Calculated properties

[HSE06 with r2SCAN's spin-orbit shift] GeSe/InSe vdW heterojunction: calculated lower sheet's gap = 2.39 eV, calculated upper sheet's gap = 1.82 eV
[HSE06 with r2SCAN's spin-orbit shift] MoxW1−xSe2 (x = 0.5)/HfSe2 vdW heterojunction: calculated lower sheet's gap = 1.13 eV, calculated upper sheet's gap = 1.76 eV
[HSE06 with r2SCAN's spin-orbit shift] WSeTe/PtTeS vdW heterojunction (remark: unreliable, as it has next to no gap): calculated lower sheet's gap = 1.23 eV, calculated upper sheet's gap = 1.49 eV
[HSE06 with r2SCAN's spin-orbit shift] GaS on MoSTe: calculated lower sheet's gap = 1.49 eV, calculated upper sheet's gap = 3.30 eV
[HSE06 with r2SCAN's spin-orbit shift] ZrSSe on MoSSe: calculated lower sheet's gap = 1.94 eV, calculated upper sheet's gap = 1.38 eV
[HSE06 with r2SCAN's spin-orbit shift] Mo0.75W0.25Se2 on WSe2: calculated lower sheet's gap = 1.72 eV, calculated upper sheet's gap = 1.78 eV
[HSE06 with r2SCAN's spin-orbit shift] phosphorene/In2Se3-tet vdW heterojunction: calculated lower sheet's gap = 1.50 eV, calculated upper sheet's gap = 1.55 eV
[HSE06 with r2SCAN's spin-orbit shift] AlOCl/In2Se3-oct vdW heterojunction: calculated lower sheet's gap = 1.50 eV, calculated upper sheet's gap = 7.51 eV